The etch step (*Ge)3GeBr + NH3(g) → (*Ge)3Ge(NH2) + HBr(g) (NH3 replacing Br) on Ge(111) covered by 1 ML Br (one per top Ge atom) (simulation cell with a 1.25 nm² cross-section parallel to the surface) was studied in r²SCAN+rVV10 (remark: this method missed its lab check on barriers; a higher saddle may lie on the way; other bonds change too), where its activation barrier (from the adsorbed state) equals 0.98 eV, its transition-state energy (relative to the separated reactants) equals 0.82 eV, its reverse barrier (from the adsorbed products) equals 0.40 eV and its overall barrier (largest rise from any state to a later one, desorption included) equals 0.98 eV. The etch step (*O)SiF3 + CHF3(g) → *OCHF2 + SiF4(g) (CHF3 breaking the last Si-O back bond; once the site has reacted with 2 HF) on a-SiO2 (4.1 OH/nm²) (reaction site: Si, initial bonds to F: 1.56, 1.57 and 1.57 Å, to O: 1.60 Å, bond broken: 1.60 Å, cell area: 1.45 nm²) was studied in RPBE//r²SCAN+rVV10 (remark: r2SCAN+rVV10 missed its lab check on barriers; one patch of a glass that a learned potential made; one site of one small amorphous model; the saddle may be that of another motion; the surface is metastable, as it has a lower form), where its activation barrier (from the adsorbed state) equals 2.25 eV, its transition-state energy (relative to the separated reactants) equals 2.52 eV, its reverse barrier (from the adsorbed products) equals 2.09 eV and its overall barrier (largest rise from any state to a later one, desorption included) equals 2.52 eV. Within RPBE//r²SCAN+rVV10, the etch step (*N)2Si(OH)2 + H2O(g) → (*N)Si(OH)3 + *NH (H2O breaking the Si-N back bond; once the site has reacted with 1 H2O) on non-crystalline Si3N4 with surface concentrations [NH2] = 4.3 nm⁻² and [NH] = 4.3 nm⁻² (fourfold-coordinated Si, initially 1.65/1.66 Å from its O neighbors and 1.74/1.74 Å from its N neighbors, 1.74 Å bond dissociates, 1.16 nm² simulation cell) (remark: r2SCAN+rVV10 missed its lab check on barriers; its edge-sharing tetrahedra may be unusually reactive; one patch of a glass that a learned potential made; one site of one small amorphous model; the surface is metastable, as it has a lower form) is found to have an activation barrier (from the adsorbed state) of 1.44 eV, a transition-state energy (relative to the separated reactants) of 1.25 eV and a reverse barrier of 1.29 eV. The etch step (*Si)(*SiH)2Si(OCH3) + HF(g) → (*Si)(*SiH)SiF(OCH3) + *SiH2 (HF breaking the Si-Si chain bond) on Si(110), with one H on each top Si atom (1.25 nm² cell) was studied in r²SCAN+rVV10 (remark: this method missed its lab check on barriers), where its activation barrier (from the adsorbed state) equals 1.80 eV, its transition-state energy (relative to the separated reactants) equals 1.42 eV and its reverse barrier equals 1.71 eV. Within rev-vdW-DF2//r²SCAN+rVV10, the reaction AlMe2(OiPr) → AlMe(OiPr)* + Me* (dissociative adsorption) on bare TiO2 anatase (101) (calculated in a cell of 1.16 square nanometers) (remark: r2SCAN+rVV10 missed its lab check on barriers; a lower path may exist) is found to have an activation barrier (from the adsorbed state) of 0.81 eV, a transition-state energy (relative to the separated reactants) of -1.53 eV and a reverse barrier of 0.94 eV. Within rev-vdW-DF2//r²SCAN+rVV10, the etch step (*Ge)2(*SiH)Ge• + CHF3(g) → (*Ge)2(*SiH)GeF + CHF2(g) (the dangling bond taking F from CHF3) on (100) surface of Si0.5Ge0.5 in the 2×1 reconstruction with one H at each end of every dimer (computational cell spanning 1.22 nm² in the surface plane) (remark: r2SCAN+rVV10 missed its lab check on barriers; one random arrangement of the alloy; semilocal DFT tends to lower or remove radicals' barriers) is found to have an activation barrier (from the adsorbed state) of 1.23 eV, a transition-state energy (relative to the separated reactants) of 1.04 eV, a reverse barrier (from the adsorbed products) of 0.55 eV and an overall barrier (largest rise from any state to a later one, desorption included) of 1.23 eV. The reaction GeH4(g) + NH2* → NH(GeH3)* + H2(g) (exchange with a surface group; the molecule's Ge atom gives one of its own H atoms to the leaving group, and takes the surface's) at a surface Al atom on otherwise bare AlN(10-10) (H on an adjacent N, 1.23 nm² surface cell) was studied in rev-vdW-DF2//r²SCAN+rVV10 (remark: not checked against measurements; a lower path may exist; the reference surface relaxed to a lower form; the surface rearranged as it relaxed), where its activation barrier (from an intermediate) equals 3.20 eV, its transition-state energy (relative to the separated reactants) equals 2.17 eV and its reverse barrier (from the adsorbed products) equals 2.11 eV. The reaction O-H* + BCl3 → O-BCl2* + HCl (first ligand exchange) on monoclinic HfO2(-111) bearing 2.3 terminal OH, 2.3 bridging OH and 2.3 H2O per nm² (hydroxylated) (calculated in a cell of 1.31 square nanometers) was studied in RPBE//r²SCAN+rVV10 (remark: r2SCAN+rVV10 missed its lab check on barriers; a lower path may exist; other bonds change too), where its activation barrier (from the adsorbed state) equals 0.86 eV and its transition-state energy (relative to the separated reactants) equals 0.14 eV.